Q: What does r²SCAN+rVV10 give for the bcc Ta(100)/fcc Cu(100) interface, fit 3?
A: The work of separation is 3.45 J/m², the shortest distance across is 2.50 Å and the contact potential is -0.799 eV.

Q: What does HSE06 + spin-orbit coupling give for the In0.375Ga0.625As0.4375Sb0.5625–AlAs1−xSbx (x = 0.875) heterointerface on InAs(001)?
A: The electron barrier from the first layer into the second is 0.889 eV, the hole barrier from the first layer into the second is 0.285 eV, the calculated first layer's gap is 0.323 eV and the calculated second layer's gap is 1.50 eV.

Q: What does r2SCAN meta-GGA give for Lu2Hf2Ti2Ga3N3 in Cmc2_1?
A: The density is 9.66 g/cm³, the energy above competing phases is 57 meV/atom, the cohesive energy is 5.75 eV/atom and the states at Fermi level is 0.38 per eV per atom.

Q: What does r²SCAN+rVV10 with HSE06 band edges give for trigonal SnS2(0001)/cubic AlP(110)?
A: The valence offset (film less substrate) is -0.637 eV and the conduction offset (film less substrate) is -0.619 eV.

Q: What does r²SCAN+rVV10 with HSE06 band edges give for C49 ZrSi2(010)/hexagonal AlN(11-20) (remark: this method failed a lab check: a barrier's change between two metals on one substrate)?
A: The electron barrier is 2.25 eV and the hole barrier is 3.39 eV.

Q: What does r²SCAN+rVV10 with HSE06 band edges give for cubic ZnSe(110)/tetragonal InGaP2(100) [zincblende (110)]?
A: The valence offset (film less substrate) is -0.564 eV and the conduction offset (film less substrate) is -0.00331 eV.

Q: What does r²SCAN+rVV10 give for the cubic LaTe(100)/cubic Sc2O3(100) interface (remark: this method failed a lab check: work of separation)?
A: The work of separation is 1.48 J/m².

Task: estimate the r²SCAN+rVV10 with HSE06 band edges result for Fm-3m RbBr(100) on P21/c La2SiO5(10-1).
Answer: valence offset (film less substrate) -0.115 eV and conduction offset (film less substrate) -0.997 eV

Q: What does r²SCAN+rVV10 with HSE06 band edges give for fluorite CaF2(111)/tetragonal LuPO4(100)?
A: The valence offset (film less substrate) is -1.16 eV and the conduction offset (film less substrate) is 0.0401 eV.

Q: What does HSE06 + spin-orbit coupling give for the InxGa1−xAs (x = 0.5)–In0.75Ga0.25As0.5P0.5 heterointerface on InP(001)?
A: The electron barrier from the first layer into the second is 0.110 eV, the hole barrier from the first layer into the second is 0.198 eV, the calculated first layer's gap is 0.652 eV and the calculated second layer's gap is 0.960 eV.

Q: What does r²SCAN+rVV10 give for P63/mmc Ru(0001) on Fm-3m Li2Te(111) (remark: this method failed a lab check: work of separation)?
A: The work of separation is 1.11 J/m².

Task: estimate the r²SCAN+rVV10 with HSE06 band edges result for hexagonal Co(10-10)/β-Lu2Si2O7(110) (remark: this method failed a lab check: a barrier's change between two metals on one substrate).
Answer: electron barrier 2.23 eV and hole barrier 4.49 eV

Task: estimate the r²SCAN+rVV10 result for the tetragonal CoSn2(100)/rhombohedral Ba2BiSbO6(0001) interface, fit 3 (remark: this method failed a lab check: work of separation).
Answer: work of separation 0.859 J/m²

Q: What does r²SCAN+rVV10 give for Pm-3m SrTiO3(110) on P21/c Ba2TiO4(10-1)?
A: The work of separation is 1.53 J/m², the shortest distance across is 1.82 Å and the interface dipole is 1.73 eV.

Task: estimate the r²SCAN+rVV10 result for I4/mmm In(110) on P2/c YTaO4(11-1) (remark: this method failed a lab check: work of separation).
Answer: work of separation 0.403 J/m²

Task: estimate the r2SCAN meta-GGA result for MgTa4N3 in P-3.
Answer: formation energy -0.99 eV/atom